crystal	symmetry	theory	excess enthalpy over a mechanical mixture of F4̄3m ZnS and F4̄3m HgS [meV/atom]
ZnHgS₂	P4̄m2, no. 115	PBEsol	18.54